[LAK + Landauer transport] the Σ3 (77-2)/(1 1 10)[1-10] asymmetric tilt grain boundary in bcc W (remark: the same calculation in r2SCAN missed its lab check): RA product = 2.01 fΩ m², average electron reflection coefficient, incident from the (772̄) grain = 58.1 %, average electron reflection coefficient, incident from the (1 1 10) grain = 61.8 %, area-normalised Landauer conductance, G/A = 0.2978 ×10¹⁵ S/m²
[r2SCAN+rVV10] wurtzite Al0.75Sc0.25N with Ca on 2.08% of the cation sites and Si on 2.08% of the cation sites, stress-free, one quasi-random Al34Sc12SiCaN48 cell: average effective coordination number of Al = 4.0, average bond length l_av of Al = 1.902 angstrom, average effective coordination number of Sc = 4.0, average bond length l_av of Sc = 2.073 angstrom, average effective coordination number of Ca = 4.0, average bond length l_av of Ca = 2.239 angstrom
[r2SCAN+rVV10] previously adsorbate-free (101̄0) face of AlN loaded with 4.3 HCl per square nanometer, 0.93 nm² cell: total number of ruptured back bonds in the cell = 0.0
[LAK on r2SCAN geometries] amorphous ternary oxide containing indium and zinc in a mole ratio of 1 to 2, In atom (neighbours O at 2.09, 2.16, 2.17 and 2.17 Å; nearest metal Zn at 2.99 Å; 1.67 Å from the defect) with the most spin in its sphere at an O vacancy (charge +1; the missing O was bonded to 2 In and 2 Zn; nearest metals In at 1.7 Å, Zn at 2.2 Å, Zn at 2.5 Å, In at 2.6 Å and Zn at 2.9 Å) (remark: a learned potential made the glass; it may ionize in a larger cell; this form is never the stable one in HSE06): local s spin magnetization inside the PAW sphere = 0.094 electrons, p contribution to the atom's net spin in its projector augmented-wave (PAW) sphere = 0.091 electrons, d-orbital spin population in the atom's PAW sphere = 0.005 electrons
[LDA on r2SCAN+rVV10 geometries] O vacancy at the 180° domain wall on (110) in polar orthorhombic (Pca2₁) HfO₂, with the tetragonal pattern reversed and the polar layers in register, charge 0, defect at (0.25, 0.75, 0.25) of the non-polar parent's cell, 3-fold O site, one defect per 73 Å² of wall, wall moving with oxygen crossing the cation plane (remark: not checked against measurements; depends on the cell's width): ΔE‡ of the domain-wall step through the defect, easier direction = 0.246 eV, E_b (wall step through the defect, harder direction) = 0.496 eV, overall activation energy for the domain wall to cross the defect, easier direction = 0.578 eV, overall energy barrier for the domain wall to pass the defect, harder direction = 0.579 eV, E_b of the pristine domain wall (same wall area) = 0.271 eV
[HSE06 on r2SCAN geometries] amorphous InGaZnO4 (cooled at 3 K/ps), O atom (bonded to 2 In and 1 Ga; 2.44 Å from the defect) at an O vacancy (charge +2; the missing O was bonded to 1 In, 1 Ga and 2 Zn; nearest metals Ga at 1.9 Å, In at 2.1 Å, Zn at 2.5 Å, Zn at 2.5 Å and In at 3.7 Å) (remark: such values missed their lab check; a learned potential made the glass): oxygen-17 quadrupolar coupling C_Q = 5.71 MHz
[ωB97M-V//ωB97X-D3(BJ)] gaseous Ta(NH2)4, name: tetraamidotantalum (remark: not checked against measurements; the ion is at best metastable): EA_adiab = -0.25 eV, vertical detachment energy of the anion = 0.58 eV
[LAK on r2SCAN geometries] Sn-doped InAs (F-43m, 2.8×10²⁰ cm⁻³, 1.56% of In sites substituted), periodic array of neutral dopants, at the undoped r2SCAN+rVV10 lattice, no spin-orbit coupling (remark: not checked against measurements; the sampled k-points may miss some valleys): Fermi level referenced to the CBM in the charged, jellium-compensated undoped cell with as many conduction electrons = 1.072 eV
[r2SCAN+rVV10] antipolar Pbca phase of Hf₀.₅Zr₀.₅O₂ with 6.25% of the cations replaced by Gd, another 3.12% by Ce and 1.56% of the O atoms removed for charge compensation, stress-free, one quasi-random Zr15Hf14Gd2CeO63 cell: average effective coordination number of Ce = 6.6, average bond length l_av of Ce = 2.279 angstrom, average effective coordination number of O = 3.4, average bond length l_av of O = 2.148 angstrom
[PBEsol] TiO₂:Al (rutile, 2 Al_Ti + 1 V_O in 8 f.u.), lowest arrangement found, (110) film clamped to the lattice of RuO2, space group Cm (remark: not checked against measurements): calculated band gap = 2.19 eV
[r2SCAN ΔSCF on r2SCAN+rVV10 geometries] dimerized Si(100) (2×1) fully covered by OH/H pairs, one per dimer, with the OH groups in line along one side of the row, surface Si atom (bonded to O and 2 Si, and to F of the adsorbate; 1.5 Å below the adsorbate-free surface's top heavy atom) beside reacted F2 (split into 2 × F (on Si)), coverage 0.85 per nm² (remark: other products may be lower): Si 2p3/2 BE (vs. E_vac of the adsorbate-free surface, one-point calibration to experiment) = 105.54 eV, E_B(Si 2p3/2) − E_B(substrate Si 2p3/2) = 1.97 eV, initial-state term of ΔE_B(Si 2p3/2) relative to the substrate line = 1.10 eV, Si 2p3/2 core-level shift from the substrate line (final-state part only) = 0.87 eV
[r²SCAN] zinc-blende GaAs in F-43m, N migration by the vacancy mechanism, path: the lowest for long-range travel, on As's site, paired with a vacancy of As, charge +1: E_m = 2.67 eV
[LAK ΔSCF on r2SCAN geometries] amorphous 10:1:1 indium-gallium-zinc oxide, O atom (neighbours In at 2.11 Å (which has 5 O), In at 2.12 Å (6 O), In at 2.14 Å (6 O); 2.59 Å from the defect) at interstitial H (charge -1; as H on metal; nearest metals Zn at 1.8 Å, In at 2.0 Å, In at 2.1 Å, Zn at 3.2 Å and In at 3.3 Å) (remark: not checked against measurements; a learned potential made the glass; usually not the lowest form at this charge; without the cell's charged background, about 0.2 eV higher per unit of positive charge): O 1s chemical shift in binding energy, referenced to the average of all O sites in the defect-free film = -0.78 eV
[r2SCAN-D4//ωB97X-D3(BJ)] intermediate of the gas-phase reaction Al(CH3CH(CH3)O)(CH3)2 + Si(OH)(OSiH3)3 → Al(CH3)2(OH) + Si(OSiH3)3(OCH(CH3)2), singlet, with both the old and the new bonds; second reactant: a molecular model of a lone silanol; surface modeled: silica (remark: not checked against measurements): ΔH_298 with respect to the isolated reactants = -113.1 kJ mol⁻¹
[ωB97M-V//ωB97X-D3(BJ)] the gas-phase dissociative ionization e⁻ + NbO2F → NbOF + O⁺ + 2 e⁻ (remark: not checked against measurements): 0 K thermochemical limit for the reaction = 20.47 eV
[harmonic transition-state theory on RPBE//rev-vdW-DF2] reaction ScCl* + H* → Sc* + HCl* on Sc/Si-terminated ScSi(010) (axes c < a < b) (remark: the program warned about an electronic state; freeing the products takes more than this barrier; probably too high; only an estimate, as no saddle converged; a reactant or product has no intact minimum): log10 of the forward rate constant in s⁻¹ at 200 °C, per site at unit coverages = -16.9, log10 of the forward rate constant in s⁻¹ at 300 °C, per site at unit coverages = -11.4, log10 of the forward rate constant in s⁻¹ at 400 °C, per site at unit coverages = -7.5
[r2SCAN+rVV10] a free-standing (101) film of 8 cation layers cut from polar orthorhombic (Pca21) ZrO2, polar axis c, with 2 × (F⁻ added on the positive face and O replaced by F on the negative face) per 37 Å² cell (remark: not checked against measurements): average bond length d_avg of F coordinated to 2 metal atoms at the surface with negative polarization charge = 2.22 angstrom, average Bader charge of 2-fold cation-coordinated fluorine at the negatively polarized surface = -0.79 e, average bond length d_avg of O coordinated to 3 metal atoms at the surface with negative polarization charge = 2.16 angstrom, average Bader charge of 3-fold cation-coordinated oxygen at the negatively polarized surface = -1.30 e
[a collision-limit estimate on r2SCAN-D4//PBE0-D3(BJ) with Lindemann falloff] gas-phase reaction Co(tmeda)Cl2 → Co(tmeda)Cl + Cl, tmeda: tetramethylethylenediamine (remark: not checked against measurements): upper bound on the rate constant as log10(k/s⁻¹), 300 °C, 100 Pa N₂ = -20.2
[B3LYP-D4/C-PCM] hydrolytic Si–O cleavage facilitated by aqueous ethylenediamine in a Si(OH)₂F-OSiH₃ cluster representing SiO₂, 3 further explicit waters, etchant at 1 mol/L, associative path (remark: this method missed its lab check): increase in Gibbs energy at 25 °C across the pair of points setting the barrier in ωB97M-V = 60.9 kJ mol⁻¹
[r2SCAN+rVV10] coincidence interface of Mo(110) with Ta-terminated WC-type TaN(0001), matched at 15:14 surface cells, rotated by 0.4°, TaN strained by 1.4% and -0.7% (remark: the same calculation in r2SCAN missed its lab check; an idealized interface): interfacial work of adhesion = 6.46 J/m^2
[LAK on r2SCAN geometries] amorphous In-Ga-Zn oxide (In:Ga:Zn = 4:2:3), In atom (bonded to 6 O at 2.08 to 2.37 Å), defect-free, quenched sample 3 (remark: such values missed their lab check, which had only other elements; a learned potential made the glass): ¹¹⁵In quadrupole coupling C_Q (eQV_zz/h) = -177 MHz
[B2GP-PLYP-D3(BJ)//ωB97X-D3(BJ)] gas-phase dissociative electron attachment e⁻ + TaCl2(NMe2) → TaCl2⁻ + NMe2 (remark: not checked against measurements; a ground state's spin is unsure): 0 K thermochemical limit for the reaction = 2.61 eV
[PBE0-D3(BJ)//ωB97X-D3(BJ)] gas-phase dissociation SnMe2(NH2)2 → SnMe2(NH2) + NH2 (remark: not checked against measurements): bond strength (BDE, 0 K) = 3.08 eV
[ωB97X-D3(BJ)] post-reaction complex of the ligand exchange SiHCl₃ + Al(CH₃)₃ → SiHCl₂CH₃ + Al(CH₃)₂Cl in the gas phase, singlet: entropy relative to the separated reactants at 298 K and 1 bar = -158.1 J/(mol K), r_Cl–Al (extra reactant–reactant bond) = 2.54 angstrom, Mayer bond index of the additional Cl–Al bond joining the two reactants = 0.33, total Hirshfeld charge of the reactant 1 fragment = -0.03 e
[HISS] near-interface N-Si2 dangling bond in the Si₂N₂O/Si(001) system, 0.9 Å into the amorphous Si2N2O from interface 1, total charge 0, reaction: N-H → bare N + H in a nearby bond (remark: one path at one site in one model; the bonds that change differ from those named; not checked against measurements): energy of the initial state relative to the neutral passivated site alone = 0.33 eV, energy of the transition state relative to the neutral passivated site alone = 3.18 eV
[transition-state theory on rev-vdW-DF2//r2SCAN+rVV10] Cu₂O(100) with bridging OH at an areal density of 5.6/nm², standing in for copper's native oxide, reaction O-H* + HfCl4 → O-HfCl3* + HCl at a full inhibitor layer of aniline (bound by aniline + OH* → C6H6N* + H2O; 4.2 per nm²), less one molecule per cell,, 1.43 nm² cell, gas at 10 Pa (remark: not checked against measurements; with estimated vibrations): log10 of the net turnover frequency in s⁻¹ at 150 °C, neglecting competing reactions = 3.0, log10 of the net turnover frequency in s⁻¹ at 250 °C, neglecting competing reactions = 2.4, log10 of the net turnover frequency in s⁻¹ at 350 °C, neglecting competing reactions = 2.0
[ωB97M-V//r2SCAN+rVV10] SnF₄(001), reaction Sn* + 4 F* + HCOOH(g) → Sn vacancy + SnF3(HCOO)(g) + HF(g) at a top Sn atom (originally bonded to 6 F), 1.65 nm² cell (remark: r2SCAN+rVV10 missed its lab check on which materials etch): net reaction energy per atom removed = 4.12 eV
[HSE06] hafnium silicate in I4₁/amd, substitutional manganese on the hafnium site, in its lowest form at each charge (remark: not checked against measurements): (1−/2−) defect level above the top of the valence band = 2.92 eV, rate of change with pressure of E_T − E_V for the (-1/-2) level = 60 meV/GPa, pressure coefficient of the depth of the (-1/-2) charge transition level below the conduction band edge = -35 meV/GPa
[RPBE] RhSi in P213, off-center N on Si's site (remark: not checked against measurements): defect formation energy relative to the lowest-energy N site at the Rh-rich limit where a native defect becomes spontaneous = 0.00 eV, defect formation energy relative to the lowest-energy N site at the Si-rich limit where a native defect becomes spontaneous = 2.08 eV, formation energy relative to the most stable N site, at the midpoint of the chemical potential range = 0.38 eV
[LAK on r2SCAN geometries] amorphous 1:2:1 indium-gallium-zinc oxide, O atom (bonded to 2 In and 1 Ga; 2.40 Å from the defect) at an O vacancy holding one H (charge -1; as H on metal; the missing O was bonded to 1 In, 2 Ga and 1 Zn; nearest metals Ga at 1.8 Å, In at 2.0 Å, In at 2.2 Å, Zn at 2.5 Å and In at 3.2 Å) (remark: such values missed their lab check; a learned potential made the glass; the structure isn't a minimum in HSE06; metals trap two of the electrons, and in HSE06 such forms are almost never as stable as charge +1): oxygen-17 quadrupolar coupling C_Q = 3.38 MHz
[HSE06] α-quartz silica, oxygen vacancy neighboring substitutional zirconium on the silicon site, charge -1, spin 1/2, about C1 symmetry, nucleus: O with 2 Si at 1.59 to 1.68 Å, 3.81 Å from the atom with the most spin: l = 1 component of the spin population in the atom's PAW sphere = 0.006 electrons
[LDA] rutile-type TiO₂, stress-free, space group P42/mnm, the ideal rutile cell's axes a ≤ b (remark: the same calculation in r2SCAN+rVV10 missed its lab check; undoped rutile TiO2 comes out much too soft): frequency of the a-polarised soft phonon = 129 cm⁻¹, soft-mode frequency (E ∥ b) = 129 cm⁻¹, frequency of the soft mode polarized along c = 124 cm⁻¹, soft-mode share of the a-axis lattice permittivity = 0.97, soft-mode fraction of the ionic dielectric constant along b = 0.97, soft-mode fraction of the ionic dielectric constant along c = 1